Computed values

Task: estimate the r²SCAN+rVV10 result for UO₂(OH)₂·2H₂O (P2₁/c).
Answer: density 3.94 g/cm³, energy above competing phases 41 meV/atom and cohesive energy 4.55 eV/atom

Q: What does r²SCAN+rVV10 give for KSc2InS4 (P2/m)?
A: The density is 3.44 g/cm³ and the cohesive energy is 4.83 eV/atom.

Task: estimate the r²SCAN result for V2MoSi6 (C222).
Answer: density 5.28 g/cm³, energy above competing phases 12 meV/atom, cohesive energy 5.23 eV/atom and states at Fermi level 0.46 per eV per atom

Q: What does r²SCAN+rVV10 give for HgAu₂O₂ (P4₁2₁2)?
A: The density is 12.96 g/cm³, the cohesive energy is 2.98 eV/atom and the states at Fermi level is 0.06 per eV per atom.

Q: What does r²SCAN give for Mn₂CoSn₃ (Cmmm)?
A: The density is 7.54 g/cm³, the cohesive energy is 3.53 eV/atom and the states at Fermi level is 0.61 per eV per atom.

Q: What does r²SCAN+U+rVV10 give for MnTiBr5 (C2/m)?
A: The density is 4.27 g/cm³ and the energy above competing phases is 8 meV/atom.

Task: estimate the r²SCAN+U result for LiMoO₂ (Pmmn).
Answer: density 5.47 g/cm³ and energy above competing phases 30 meV/atom

Task: estimate the r²SCAN+rVV10 result for TlMgBr₃ (Pnma).
Answer: density 5.53 g/cm³, energy above competing phases -15 meV/atom and cohesive energy 3.15 eV/atom